First-principles data

Formula  Symmetry  Functional  E_f [eV/atom]
rhombohedral HoZnPO  R-3m  r2SCAN+rVV10  -2.15
orthorhombic CsSc2Zr14Ga4Si10Sb2  Cmmm  r2SCAN meta-GGA  -0.90
tetragonal Rb2PuO4  I4/mmm  r2SCAN meta-GGA  -2.46
monoclinic Na3B4C32  P2/m  r2SCAN meta-GGA  -0.04
tetragonal V2Sb  I4/mmm  r2SCAN meta-GGA  -0.07
HfPt6Sn  P4/mmm  r2SCAN meta-GGA  -0.78
LiNbF6  P-31c  optB86b-vdW  -3.18
rhombohedral LuAc2AlO6  R-3  r2SCAN meta-GGA  -3.65
cubic Cu3In5Sb2S6  I-43m  r2SCAN meta-GGA  -0.47
orthorhombic Zr2Sn  Pnma  r2SCAN meta-GGA  -0.53
CuGe2BP4  I-4  r2SCAN+rVV10  -0.15
trigonal Na6SeS5  P31m  r2SCAN+rVV10  -1.01
Ta3Re  Immm  DFT (PBEsol)  -0.25
orthorhombic Pd6B  Pmn2_1  r2SCAN meta-GGA  -0.16
monoclinic Ac3BC2N  P2/m  r2SCAN meta-GGA  -0.57
hexagonal RuPt2  P6_3/mmc  r2SCAN+rVV10  0.04